crystal  symmetry  functional  theoretical energy band gap [eV]
Ce$_{2}$LiKSe$_{4}$  Cmcm  HSE  2.4